Relaxed structures from a DFT study of an O vacancy near the interface of SiO2 on Si0.75Ge0.25(001) strained to Si

They can include metastable forms and reference structures, such as a clean host or a free molecule. Learned potentials proposed many of the starting structures, and made any amorphous part.

A periodic cell (Ge40H12O137Si226), relaxed in HSE06:
415
Lattice="10.8886 10.8886 0 -10.8886 10.8886 0 0.5327 0.1803 30.2467" pbc="T T T"
O -8.06 8.196 0.183
O 2.821 8.192 0.17
O -2.559 2.711 0.282
O -2.55 13.595 0.273
Si 1.668 7.094 0.61
Si 3.939 9.316 0.642
Si -6.475 15.008 0.634
Si 4.406 15.024 0.649
Si 1.673 17.989 0.621
Si 1.284 1.276 0.719
Si -1.729 9.107 0.744
Si -6.943 9.321 0.651
Si 1.281 12.161 0.718
Si -3.425 7.375 0.784
Si -3.63 12.452 0.774
Si 7.246 12.462 0.786
Si -3.428 18.263 0.777
Si -1.74 20.001 0.751
Si -1.44 3.778 0.857
Si -1.435 14.662 0.858
Si 2.828 5.414 1.858
Si 2.826 16.314 1.872
Si -2.57 5.517 1.993
Si -5.3 8.199 1.961
Si 0.097 8.195 1.975
Si 5.586 8.197 1.951
Si -8.073 10.915 1.987
Si 2.815 10.912 1.983
Si -2.567 16.405 1.982
Si 0.092 19.09 1.972
Si -2.586 10.844 2.1
Si 8.29 10.846 2.104
Si -5.21 13.647 2.053
Si 5.668 13.655 2.064
Si 0.057 2.603 2.189
Si 0.061 13.493 2.192
Si 1.513 4.063 3.321
Si -6.685 6.778 3.278
Si 4.209 6.773 3.266
Si -6.68 12.288 3.324
Si 4.204 12.285 3.328
Si 1.511 14.956 3.325
Si -3.902 4.141 3.41
Si -1.189 6.803 3.385
Si -9.424 9.541 3.353
Si -4.025 9.547 3.412
Si 1.47 9.539 3.354
Si 6.856 9.542 3.411
Si -3.894 15.029 3.398
Si -1.19 17.691 3.378
Si -1.27 12.165 3.523
Si 9.613 12.161 3.522
Si -8.027 8.165 4.67
Si -2.593 8.18 4.721
Si 2.87 8.159 4.664
Si -8.014 13.637 4.72
Si 2.87 13.639 4.72
Ge -5.354 16.328 4.746
Si -2.595 19.064 4.716
Si -2.587 2.739 4.784
Ge 0.144 5.4 4.758
Ge 0.124 10.814 4.845
Ge -5.381 10.908 4.785
Ge 5.505 10.902 4.785
Si -2.582 13.637 4.782
Ge 0.14 16.293 4.758
Ge 5.52 16.325 4.757
Ge 0.116 21.696 4.845
Ge -3.963 6.833 6.145
Ge 1.535 6.817 6.135
Si -6.739 9.498 6.135
Si 4.157 9.489 6.139
Ge 1.525 17.708 6.139
Si -1.229 4.044 6.168
Si -1.279 9.474 6.195
Ge -9.377 12.268 6.152
Ge -3.964 12.291 6.178
Ge 1.515 12.276 6.159
Ge 6.925 12.275 6.184
Si -1.228 14.942 6.174
Si 4.18 14.947 6.171
Si -6.697 14.959 6.155
Ge -3.947 17.714 6.151
Si -1.284 20.348 6.196
Si -2.611 5.4 7.496
Si 2.868 5.428 7.546
Si 0.109 8.14 7.528
Si -5.36 8.196 7.53
Si 5.537 8.179 7.533
Si -8.05 10.857 7.534
Si -2.6 10.881 7.55
Si 2.845 10.857 7.529
Si -2.586 16.302 7.527
Si 0.099 19.021 7.544
Si 0.113 2.707 7.555
Si 8.282 10.852 7.557
Si -5.346 13.639 7.554
Si 0.119 13.613 7.56
Si 5.531 13.609 7.559
Si 2.857 16.323 7.552
Si -1.28 6.775 8.833
Si 1.505 4.047 8.884
Si 4.199 6.816 8.91
Si -3.987 9.538 8.891
Si 1.478 9.504 8.876
Si 6.914 9.494 8.915
Si 4.19 12.216 8.894
Si 9.624 12.236 8.909
Si -6.716 12.262 8.865
Si -1.259 12.262 8.915
Si 1.503 14.949 8.905
Si 6.929 14.944 8.886
Si -3.941 14.959 8.902
Si -1.252 17.657 8.901
Si 4.191 17.715 8.907
Si 1.471 20.38 8.883
Ge 0.047 5.373 10.206
Si -2.612 8.145 10.19
Si 2.834 8.182 10.267
Ge 5.511 10.826 10.322
Ge -5.367 10.927 10.279
Ge 0.106 10.857 10.278
Si -8.017 13.607 10.271
Si -2.59 13.635 10.306
Si 2.894 13.614 10.253
Si 8.251 13.583 10.277
Ge -5.321 16.311 10.295
Ge 0.101 16.28 10.305
Ge 5.567 16.32 10.276
Si -2.615 19.004 10.262
Si 2.841 19.079 10.284
Ge 0.094 21.721 10.287
Si -1.293 4.033 11.645
Ge 1.409 6.796 11.572
Si -1.321 9.471 11.598
Ge 1.555 12.248 11.646
Si 4.195 4.064 11.688
Ge -3.929 6.832 11.679
Si -6.733 9.573 11.675
Ge -9.373 12.234 11.667
Ge 6.883 12.241 11.732
Ge -4.008 12.335 11.724
Si -1.254 14.938 11.749
Si 4.23 14.933 11.679
Ge 1.516 17.669 11.695
Si -1.294 20.331 11.651
Si 4.167 9.448 11.755
Ge -3.927 17.658 11.756
Si 2.744 5.408 12.93
Si 0.048 2.656 12.978
Si 0.005 8.111 12.964
Si -5.334 8.253 12.988
Si 8.199 10.729 13.024
Si -2.67 10.811 12.96
Si 0.184 13.589 13.03
Si 0.056 18.995 13.03
Si -2.583 5.404 13.054
Si 5.502 8.049 13.146
Si -8.03 10.907 13.136
Si 2.87 10.89 13.103
Si 2.935 16.297 13.062
Si 5.531 13.641 13.164
Si -5.352 13.715 13.201
Si -2.573 16.289 13.196
Si 1.395 9.46 14.234
Si -1.207 12.104 14.184
Si 1.415 4.033 14.272
Si 9.589 12.113 14.255
Si 4.291 17.763 14.345
Si 1.441 20.326 14.33
Si 4.017 6.688 14.405
Si -1.291 6.796 14.432
Si -4.026 9.56 14.428
Si 1.583 14.924 14.403
Si 6.858 9.418 14.481
Si -6.704 12.336 14.539
Si 6.983 14.99 14.485
Si -1.221 17.684 14.522
Si 4.186 12.268 14.558
Si -3.872 14.946 14.657
Si 2.716 8.203 15.626
Si 0.035 10.726 15.569
Si 10.931 10.758 15.618
Si -2.4 13.431 15.624
Si 2.999 3.104 15.741
Ge 0.147 5.412 15.737
Si 8.383 13.504 15.686
Si 2.859 19.049 15.68
Ge -5.099 5.727 15.818
Si -2.642 8.203 15.762
Ge 0.254 16.306 15.807
Si 8.264 8.135 15.879
Ge 5.585 10.873 15.911
Ge -5.293 10.983 15.935
Si 3.04 13.83 15.94
Si 4.088 5.133 16.209
O 1.076 11.742 16.32
O -9.785 11.777 16.34
Si -0.799 3.612 16.938
Si -0.773 14.494 16.913
Ge -4.614 15.795 16.871
Si 1.73 6.633 17.02
Si -1.442 9.694 17.043
Si 3.997 9.505 17.063
Si -6.898 9.623 17.087
Si 9.433 9.729 17.105
Si 7.311 12.024 17.144
Si 4.233 15.47 17.06
Si 1.879 17.477 17.103
Si -3.47 12.041 17.158
O 2.393 2.782 17.273
Si 0.914 2.094 17.404
O 3.057 5.734 17.368
Si 0.828 12.888 17.438
O 2.341 13.484 17.438
Ge -3.935 7.159 17.481
O -2.469 10.836 17.627
O 8.392 10.89 17.643
O 3.063 16.478 17.63
Ge 7.102 7.06 17.704
H 3.095 10.397 17.845
H -7.854 10.511 17.801
H -1.301 14.876 18.233
H -1.239 3.993 18.291
O -0.854 8.899 18.346
O 5.05 14.851 18.322
O 1.096 7.118 18.43
O 6.823 12.888 18.436
O 1.233 18.195 18.408
O -0.829 19.869 18.423
O -3.763 12.95 18.495
Si 5.371 8.457 18.614
Si -5.491 8.589 18.589
O 0.511 1.38 18.802
O 0.307 12.148 18.774
Si -4.171 14.49 18.848
O -3.32 4.466 19.137
Si 6.345 14.286 19.092
O -1.3 6.407 19.235
Si -0.24 7.637 19.156
Si -0.081 18.66 19.208
Si -2.881 6.02 19.381
O 5.903 9.82 19.391
O -4.847 9.891 19.38
O -1.041 17.362 19.388
O -2.996 15.396 19.562
Si -2.612 16.994 19.613
O 4.748 7.506 19.795
O -6.062 7.606 19.778
O -5.378 14.369 19.925
Si 0.099 1.384 20.36
Si 0.045 12.191 20.362
O 0.208 8.166 20.615
O -6.121 11.906 20.643
O 5.87 14.005 20.592
O 0.396 19.226 20.639
O 9.388 12.132 20.652
Si -5.229 10.573 20.805
O -1.537 12.157 20.751
O 0.595 2.79 20.94
Si 5.689 10.415 20.887
O 0.705 13.557 20.882
O -3.197 6.337 20.95
O 0.694 10.825 20.96
O -10.09 10.97 21.041
O 4.697 11.683 20.984
Si -6.165 13.482 21.032
O 3.2 3.081 21.06
O -2.939 17.454 21.142
O 3.287 13.864 21.22
Si 4.619 7.7 21.399
Si -6.295 7.852 21.367
O 7.12 10.896 21.422
Si 4.742 13.235 21.442
Si 0.02 9.472 21.545
O -3.863 11.012 21.529
O 1.595 5.102 21.639
O -6.052 9.44 21.644
O 1.685 15.919 21.606
Si 0.173 20.483 21.625
O -1.581 9.712 21.674
O 3.097 18.252 21.721
Si 1.795 3.482 21.754
O 3.092 7.371 21.795
O 5.033 9.223 21.771
O 9.462 9.795 21.808
Si -2.293 11.16 21.791
Si 8.65 11.191 21.76
Si 1.826 14.294 21.771
O 5.591 6.698 22.202
O -5.289 6.981 22.278
Si -3.872 6.223 22.42
O -5.489 13.673 22.491
Si 2.39 17.046 22.53
Si -3.775 17.145 22.494
Si 2.342 6.179 22.58
O -4.023 4.673 22.878
O -3.729 15.577 22.896
O 0.678 9.22 22.983
O 5.226 13.427 22.975
O 0.842 20.173 23.052
O 8.711 11.888 23.209
O 1.646 2.908 23.251
O 3.463 5.309 23.345
O -2.082 11.704 23.289
O 1.55 13.787 23.273
O 3.527 16.241 23.353
O -3.045 6.994 23.578
Si -4.627 14.437 23.62
O 1.359 17.663 23.601
O 1.358 6.799 23.688
O -3.218 18.005 23.74
Si 6.177 14.43 23.82
H 2.062 3.338 24.001
H 1.964 14.215 24.027
Si 0.674 8.167 24.197
Si 0.705 19.022 24.174
O -3.732 13.375 24.433
O -0.83 18.706 24.481
O -0.813 7.812 24.641
O 7.235 13.512 24.621
Si -2.812 12.073 24.67
Si 8.102 12.146 24.674
O -5.569 15.137 24.738
Si 3.966 5.108 24.851
O 5.286 15.206 24.925
Si 3.91 16.035 24.898
Si -2.266 7.251 24.971
Si -2.25 18.216 25.014
O 7.206 10.862 25.144
O -3.72 10.812 25.163
O 1.451 8.808 25.436
O 2.778 4.245 25.548
O 4.189 6.541 25.546
O 2.691 15.15 25.512
O 1.412 19.517 25.519
O 4.065 17.461 25.618
O -1.635 12.415 25.721
O 9.351 12.381 25.674
O -2.155 5.838 25.768
O -2.104 16.8 25.8
O -2.958 8.377 25.913
O 5.515 8.832 25.949
O 8.062 8.488 25.992
O -5.464 8.844 25.975
H -8.039 10.618 26.136
Si -4.02 9.571 26.166
Si 6.923 9.627 26.167
H 2.938 10.694 26.213
O 0.776 2.715 26.37
O 0.747 13.588 26.365
Si 4.605 7.667 26.634
Si -6.338 7.675 26.695
Si -8.727 9.448 26.69
Si 2.212 9.505 26.671
Si -0.719 2.254 26.83
Si 2.05 3.591 26.834
Si -0.75 13.149 26.845
Si 2.006 14.49 26.819
O -1.518 3.621 27.203
Si -1.907 5.198 27.232
O 3.283 8.395 27.223
O -1.504 14.543 27.22
O -7.634 8.41 27.327
Si -1.897 16.12 27.253
O 3.111 13.571 27.548
O -7.758 13.53 27.561
O -5.587 15.066 27.638
O -3.977 10.2 27.665
O 6.906 10.269 27.655
O 5.299 15.079 27.674
O 1.627 4.785 27.824
O -5.464 6.865 27.803
O 5.424 6.86 27.784
O 1.129 9.964 27.79
O 1.586 15.69 27.8
O 1.085 20.841 27.788
O -0.696 6.032 27.939
O -0.552 12.058 28.038
O 10.343 12.07 28.04
O -5.513 12.359 27.99
O 5.329 12.379 28.015
O -0.715 16.954 28.002
O -3.271 5.368 28.074
O -3.28 16.26 28.062
Si -6.312 13.737 28.243
Si 4.544 13.765 28.26
Si -4.858 16.351 28.336
Si 6.04 16.359 28.357
Si -4.735 11.143 28.737
Si 6.129 11.171 28.745
Si 0.587 5.533 28.8
Si 0.138 10.778 28.778
Si 11.013 10.786 28.784
Si 0.585 16.431 28.818
O -0.954 9.751 29.41
O 9.913 9.774 29.423
O 1.397 6.728 29.525
O 1.416 17.613 29.534
H -3.176 7.311 29.599
O -5.779 10.225 29.568
O 5.101 10.218 29.558
H -3.178 18.202 29.592
O -3.66 11.842 29.71
O 7.197 11.866 29.725
O -6.478 14.046 29.824
O 4.368 14.079 29.839
O 0.026 4.473 29.872
O 0.049 15.353 29.883
O -5.113 16.26 29.939
H 2.394 2.408 30.016
H 2.381 13.284 30.002
O 5.79 16.267 29.962
O -9.941 11.282 30.076
O 0.935 11.279 30.085
